Simulation summary

Q: What does PBE+U give for RbK2VO3 (space group P213)?
A: The total magnetic moment per atom is 0.00 Bohr magnetons per atom.

Q: What does SevenNet-0 (machine-learned potential) give for Cs2CuBiF6 (space group P4/mmm)?
A: The elastic stiffness coefficient c44 is 7.28 GPa, the Poisson's ratio (Voigt–Reuss–Hill average) is 0.278, the isotropic aggregate VP is 2.745 km s⁻¹, the polycrystalline transverse sound velocity is 1.522 km s⁻¹ and the Debye temperature derived from elastic moduli is 182.2 K.

Task: estimate the GGA-PBE result for Mg7Ti (space group P-6m2) (-0.75% biaxial strain in the (0001) plane).
Answer: volume per atom 21.7 Å^3/atom

Task: estimate the PET-OMat-S (machine-learned potential) result for CoCuAl2 (space group R3m).
Answer: incompressibility 115 GPa

Q: What does DFT-LDA give for Ga₂Al₂AsSb₃ (space group R3m) (ε_[0001] = -0.75%, uniaxial)?
A: The calculated band gap Eg is 0.39 eV.

Task: estimate the DFT-LDA result for TiTaCN (space group R3m) (P = 4 GPa).
Answer: relative volume change -1.212 %

Task: estimate the GGA-PBE result for MgZn₅S₆ (space group Pmm2).
Answer: reciprocal of the direction-averaged inverse hole effective mass 0.398 mₑ

Q: What does GGA-PBE give for HfTi₃Si₈ (space group Amm2)?
A: The E_form is -0.55 eV/atom.